DFT results

Calculations on Ca2ScTcO6 (P21/c) with HSE06 yield a calculated direct band gap of 1.42 eV.

With HSE06, we obtain for Cl6NaPoRb (P312) a calculated direct band gap of 4.60 eV, a bandgap calculated with spin–orbit coupling (SOC) of 3.21 eV and a calculated smallest direct gap including spin–orbit coupling (SOC) of 3.21 eV.